Simulation summary

We ran r²SCAN on intermetallic RhNiCuGa in F-43m and found that its average DOS within approximately ±0.2 eV of the Fermi level is 0.362 states/eV per atom and its avg. Fermi velocity vF is 4.951 10⁵ m/s.